Simulation summary

TaCu3 (space group P6_3/mmc); SG4 (remark: without LO-TO splitting); highest phonon wavenumber at q = 0 (without LO–TO splitting): 240 cm^-1
Cd7BeSeTe7 (space group R3m); PBEsol; electron effective mass m*: 0.07 m_e
GaAl5P4N2 (space group Cm); r2SCAN; mean atomic volume: 16.6 A^3/atom
Sn4Pb4SeSTe6 (space group P-1); HSE12s; calculated energy gap: 0.48 eV
Fe4IrCuGe2 (space group P-4m2); rVV10; N(E) within ~0.2 eV of EF: 0.732 states/eV per atom; spin polarization near the Fermi level: -58.29 %; largest atomic spin magnetic moment: 2.290 μ_B
Sc6TeO12 (space group R-3); HSE06; heat of formation: -3.26 eV atom⁻¹
NaAlS2 (space group R3m), on the lattice of AgAlS2; r2SCAN50; threshold energy for strong absorption (10 per micrometer): 7.199 eV; reflectance at 589 nm: 11.10 %; refractive index n (λ = 589 nm): 1.999; Im(ñ) at 589 nm: 0.000; refractive index n (λ = 193 nm): 2.452; Im(ñ) at 193 nm: 0.000
CrGaB2O6 (space group R-3), +1.5% uniaxial strain along [0001]; PET-OMat-S (machine-learned potential); mean atomic volume: 9.1 A^3/atom
CdZnS2 (space group P3m1), +2% biaxial strain in the (0001) plane, other dimensions held; PBEsol; average distance from each atom to its closest neighbor: 2.410 Å; shortest bond length from S to its first coordination sphere: 2.336 Å; largest S–ligand distance in the first coordination shell: 2.543 Å
Pt2In3 (space group P-3m1); PET-OMat-S (machine-learned potential); Hill-averaged shear modulus GH: 36.46 GPa; VRH Young's modulus: 97.65 GPa; elastic stiffness constant C11: 141.0 GPa; elastic stiffness constant C12: 77.50 GPa; elastic stiffness constant C13: 79.17 GPa; elastic stiffness constant C33: 159.7 GPa
TeO2Br2 (space group P4/mmm); PBEsol; mean atomic volume: 24.0 A^3/atom
Ti5Mg3 (space group Cmmm); EAM (force field); lowest zone-center optical phonon frequency (negative if imaginary): 108.4 cm^-1
Ir3Se2Te4 (space group C2/m); PBEsol (remark: without LO-TO splitting); highest phonon wavenumber at q = 0 (without LO–TO splitting): 236 cm^-1
Mg2LaBiO6 (space group R3), R3 order with 25% unlike pairs; HSE06; lattice parameter a: 5.540 Å; c lattice constant: 14.15 Å; theoretical density: 6.523 g cm⁻³; average distance from each atom to its closest neighbor: 2.091 Å
Ti4V2Ge5 (space group Ibam); r2SCAN+rVV10 (remark: doubtful: it includes the strain energy of another functional's geometry); heat of formation: -0.68 eV atom⁻¹
TaMn2B (space group Cmcm); r2SCAN; Debye temperature from elastic constants: 607.0 K
Mg3Cd4Se7 (space group R3m); PBEsol; directionally averaged hole effective mass (harmonic mean): 0.300 m_e; Hill-averaged shear modulus GH: 15.20 GPa; VRH Young's modulus: 41.39 GPa; elastic stiffness constant C11: 75.14 GPa; elastic stiffness constant C12: 39.84 GPa
LuTi3N4 (space group P6_3/mmc); HSE12s; N(E) within ~0.4 eV of EF: 0.292 states/eV per atom; Hill-averaged shear modulus GH: 195.3 GPa; VRH Young's modulus: 476.4 GPa; elastic stiffness constant C11: 534.9 GPa; elastic stiffness constant C12: 147.5 GPa; elastic stiffness constant C13: 157.4 GPa
BaSiP2O8 (space group C2/m); HSE06; mean atomic volume: 12.6 A^3/atom
BaIrRh2In4 (space group R-3m), +4.5% biaxial strain in the (11-20) plane; PBEsol; mean atomic volume: 23.4 A^3/atom
Sc4HfTaCo6 (space group I4/mmm); r2SCAN; K0: 126 GPa
Ti2Si2O7 (space group C2/m); vdW-DF-cx; N(E) within ~0.4 eV of EF: 0.460 states/eV per atom; spin polarization near the Fermi level: 74.67 %; largest atomic spin magnetic moment: 0.887 μ_B
Rb2TeBr2Cl2I2 (space group C2/m), -1.5% uniaxial strain along [010]; HSE06; largest I–ligand distance in the first coordination shell: 2.928 Å; mean lateral strain ε_lat: 0.609 %
C4H3BrN2 (space group P21/c); DD-PBE0; calculated Eg^dir: 5.942 eV